DFT results

| crystal | symmetry | functional | bulk modulus [GPa] |
|---|---|---|---|
| iridium platinum silicide IrPtSi | #216 | DFT (LDA) | 274 |
| NbPtGa | F-43m | DFT-PBEsol | 183 |